Calculated properties

According to binary-encounter-Bethe (BEB) theory on G0W0 levels//ωB97X-D3(BJ), gaseous AsH(NEt2)2 (name: bis(diethylamino)arsine) (remark: not checked against measurements) has a total electron-impact ionization cross section at 50 eV of 32.1 Å², a total electron-impact ionization cross section at 70 eV of 33.6 Å², a total electron-impact ionization cross section at 100 eV of 32.4 Å², a total electron-impact ionization cross section at 200 eV of 25.3 Å², a total electron-impact ionization cross section at 500 eV of 14.6 Å² and a total electron-impact ionization cross section at 1000 eV of 8.83 Å². At the r2SCAN+rVV10 level, the removal of one surface atom as WO2F2(g) on W(110) + 0.5 ML O (2×1, 3-fold hollow) + 7.1 F(ads) per nm² (surface area of 1.13 nm² per cell) (remark: not checked against measurements; a rebuilt layer, which a real surface needn't reach; an upper bound) shows a removal energy (at the easiest site found, with any ligands taken from the surface) of 6.02 eV. According to HSE06 on r2SCAN geometries, a Ga atom (bonded to 4 O; 3.78 Å from the defect) at an O vacancy holding two H (charge 0; as two H on metals; the missing O was bonded to 2 Ga and 1 Zn; nearest metals Ga at 1.7 Å, Ga at 2.0 Å, Zn at 2.4 Å, Zn at 3.0 Å and Zn at 3.3 Å) in amorphous Ga-Zn oxide (Ga:Zn = 1:1) (remark: such values missed their lab check; a learned potential made the glass; the sign means little, as η is near 1) has a quadrupole coupling C_Q of ⁷¹Ga of 13.4 MHz. According to DD-r2SCAN, a defect pair of an interstitial N atom and a Sn atom occupying a Hf lattice site in monoclinic hafnium dioxide [P2₁/c] (most stable geometry for each charge state) (remark: not checked against measurements) has a lowest principal value of the elastic dipole (positive if it expands the crystal) (charge -1, Fermi level at the valence band top) of -0.2 eV, a middle principal value of the elastic dipole (positive if it expands the crystal) (charge -1, Fermi level at the valence band top) of 6.9 eV and a highest principal value of the elastic dipole (positive if it expands the crystal) (charge -1, Fermi level at the valence band top) of 10.6 eV. At the LAK on r2SCAN geometries level, an In atom (neighbours O at 2.12, 2.12, 2.15 and 2.23 Å; H at 2.29 Å; nearest metal Ga at 3.10 Å; 2.07 Å from the defect) with the most spin in its sphere at an O vacancy holding one H (charge 0; as H on metal; the missing O was bonded to 2 In and 1 Ga; nearest metals Ga at 2.0 Å, In at 2.1 Å, In at 2.2 Å, In at 3.2 Å and Zn at 3.3 Å) in amorphous In-Ga-Zn-O (In:Ga:Zn = 1:2:1) (remark: not checked against measurements; a learned potential made the glass; it may ionize in a larger cell; the isotropic part lacks core polarization; this form is never the stable one in HSE06) shows an isotropic ¹¹⁵In hyperfine coupling of 3704 MHz, a principal ¹¹⁵In hyperfine value (smallest in size) of 3642 MHz, a principal ¹¹⁵In hyperfine value (middle in size) of 3648 MHz and a principal ¹¹⁵In hyperfine value (largest in size) of 3821 MHz. At the r2SCAN+rVV10 with HSE06 band edges level, As on Se's site in wurtzite CdSe [P63mc] (remark: unreliable, as a larger cell changes the relaxation energy greatly; this method missed its lab check on levels) shows a relaxation energy (electron capture at charge 0) of 0.18 eV. According to hybrid DFT (HSE06), a Ge vacancy near the SiO₂/Si₀.₇₅Ge₀.₂₅(001) interface (Si₀.₇₅Ge₀.₂₅ strained to Si) (4.7 Å into Si₀.₇₅Ge₀.₂₅ from interface 2, 1 Ge/3 Si-bonded site, E_F at VBM(Si₀.₇₅Ge₀.₂₅), Ge reservoir) (remark: one site in one model; the defect moves or rebonds away from this site; not converged with the cell's size; not checked against measurements) has a formation energy (charge -1) of 3.92 eV. According to r2SCAN ΔSCF on r2SCAN+rVV10 geometries, an N atom (in C8H25HfN4; bonded to 2 C and Hf; one of 3 alike) of reacted Hf(NMe2)4 (turned into C8H25HfN4 (with H from the slab, on O)) on hydroxylated wurtzite ZnO(10-10), with 3.0 terminal OH, 3.0 bridging OH and 3.0 H2O per nm² (coverage 0.75 per nm²) (remark: not checked against measurements; other products may be lower) has a core-level N 1s binding-energy shift (relative to N bonded to 2 C and Hf in gaseous Hf(NMe2)4) of -0.62 eV, an initial-state part of the N 1s shift (relative to N bonded to 2 C and Hf in gaseous Hf(NMe2)4) of 0.17 eV and a final-state (screening) part of the N 1s shift (relative to N bonded to 2 C and Hf in gaseous Hf(NMe2)4) of -0.79 eV. According to PBEsol on HSE06 geometries, an O vacancy with added H (charge +1; 0.4 Å into the orthorhombic Hf0.5Zr0.5O2 from the interface; nearest its centre are H at 0.0 Å, Hf at 2.0 Å and Zr at 2.0 Å) in a stack of o-Hf₀.₅Zr₀.₅O₂(100) on a-SiO₂ (remark: atoms' shifts narrowly missed their lab check; one small model of the interface; the alloy is an ordered stand-in; includes a wider rearrangement of the stack) has an initial-state O 1s binding-energy shift caused by the defect (one atom 2.8 Å from the defect's centre) of 0.46 eV, an initial-state O 1s binding-energy shift caused by the defect (one atom 2.9 Å from the defect's centre) of 0.25 eV, an initial-state O 1s binding-energy shift caused by the defect (one atom 3.0 Å from the defect's centre) of 0.28 eV, an initial-state O 1s binding-energy shift caused by the defect (one atom 3.1 Å from the defect's centre) of 0.43 eV, an initial-state O 1s binding-energy shift caused by the defect (one atom 3.2 Å from the defect's centre) of 0.40 eV and an initial-state O 1s binding-energy shift caused by the defect (one atom 3.4 Å from the defect's centre) of 0.24 eV. According to DFT (r2SCAN), an In atom (bonded to 5 O; 3.56 Å from the defect) at interstitial H (charge +1; as a hydroxyl; nearest metals Ga at 2.5 Å, In at 2.5 Å, Ga at 2.7 Å, In at 2.7 Å and Ga at 3.0 Å) in non-crystalline In-Ga oxide of metal composition In:Ga = 3:1 (remark: such values missed their lab check, which had only other elements; a learned potential made the glass; includes a lasting rearrangement of the glass; the sign means little, as η is near 1) has a quadrupole coupling C_Q of ¹¹⁵In of -192 MHz and a field-gradient asymmetry η of 0.93. At the r2SCAN on HSE06 geometries level, N on B's site next to interstitial H in h-BN [P63/mmc] (at the measured lattice, charge -2, spin 1/2, about C1 symmetry, nucleus: B with 3 N at 1.43 to 1.44 Å, 2.39 Å from the atom with the most spin) (remark: in a test radical the isotropic part was over 25% off the all-electron value) shows an isotropic ¹¹B hyperfine coupling a of 28.8 MHz and an axial ¹¹B hyperfine coupling b (A∥ = a + 2b) of 5.66 MHz. According to PBEsol on rescaled r2SCAN geometries, a single C atom inserted into amorphous Ta₄N (one periodic cell, energetically preferred site, d(Ta) = 2.12, 2.14, 2.31, 2.32, 2.32, 2.52 Å, ZPE-uncorrected) (remark: not checked against measurements; a learned potential made the glass) has a solution energy at the most stable site (per atom, from diamond) of -1.61 eV. At the hybrid DFT (HSE06) level, a defect pair of a N vacancy and a Sc atom occupying an Al lattice site in aluminium nitride (AlN) (charge -2, spin 1/2, about C1 symmetry, nucleus: Al with 4 N at 1.85 to 1.90 Å, 5.28 Å from the atom with the most spin) (remark: the isotropic part lacks core polarization) shows an isotropic ²⁷Al hyperfine coupling a of 25.8 MHz and an axial ²⁷Al hyperfine coupling b (A∥ = a + 2b) of 1.48 MHz. According to PBEsol on rescaled r2SCAN geometries, an interstitial He atom in tungsten monocarbide (WC) [P6̄m2] (in a 1 bar helium atmosphere, barring compound formation) (remark: not checked against measurements) has a log10 of the solubility in He atoms per host atom (100 °C) of -79.8, a log10 of the solubility in He atoms per host atom (400 °C) of -47.2 and a log10 of the solubility in He atoms per host atom (800 °C) of -32.1. According to DFT (r2SCAN), an In atom (bonded to 6 O; 3.10 Å from the defect) at interstitial H (charge -1; as H on metal; nearest metals In at 1.8 Å, Ga at 2.3 Å, Ga at 2.5 Å, In at 3.0 Å and In at 3.1 Å) in amorphous In-Ga oxide (In:Ga = 1:2) (remark: such values missed their lab check, which had only other elements; a learned potential made the glass; usually not the lowest form at this charge) has a quadrupole coupling C_Q of ¹¹⁵In of 247 MHz and a field-gradient asymmetry η of 0.56. At the DFT (r2SCAN) level, an O atom (bonded to 4 In; to 3 In without the defect; 3.24 Å from the defect) at interstitial H (charge +1; as a hydroxyl; nearest metals In at 2.7 Å, Zn at 2.9 Å, In at 3.0 Å, Zn at 3.0 Å and In at 3.0 Å) in amorphous In-Ga-Zn-O (In:Ga:Zn = 2:2:1) (remark: not checked against measurements; a learned potential made the glass; includes a lasting rearrangement of the glass; without the cell's charged background, about 0.2 eV higher per unit of positive charge; with the core hole its sign may differ) shows an initial-state O 1s binding-energy shift (relative to its element's mean in the defect-free film) of -0.29 eV and an initial-state O 1s binding-energy shift (relative to the same atom without the defect) of 0.51 eV.